DFT results

Crystal & System & Method & Remark & ΔBE(C 1s) vs. C bonded to 2 O and C in CF$_3$COOH(g) [eV] & Initial-state contribution to the C 1s core-level shift relative to C bonded to 2 O and C in gas-phase CF$_3$COOH [eV] & Core-hole screening contribution to the C 1s binding energy shift with respect to C bound to 2 O and another C in gaseous CF$_3$COOH [eV] \\
\hline
adsorbate-free Si(100) with buckled Si-Si dimers in a p(2×2) arrangement & C atom (bonded to 2 O and C, and to Si of the surface) of intact adsorbed CF3COOH, at a coverage of 0.85/nm² & r2SCAN ΔSCF on r2SCAN+rVV10 geometries & not checked against measurements; at best metastable, as a reacted form is lower & -4.13 & -0.85 & -3.28 \\